Computed values

Within PBEsol, Rb2PdF3Cl in No. 38 is found to have a softest optical mode frequency at q = 0 (negative if unstable) of 66.78 cm⁻¹, an average high-frequency dielectric constant of 2.549 and a directionally averaged long-wavelength refractive index of 1.597.
Cu2SiS3 in No. 36 (+0.75% (010) biaxial strain) was studied in PBEsol (remark: without LO-TO splitting), where its top zone-centre optical mode equals 537 cm⁻¹.
VAg in No. 51 was studied in optB88-vdW, where its density of electronic states g(E) within roughly 0.2 eV on either side of the Fermi level equals 0.951 states/eV per atom and its average vF equals 2.770 10⁵ m/s.
TiRh7 in Fm-3m was studied in LDA, where its heat of formation equals -0.3 eV atom⁻¹.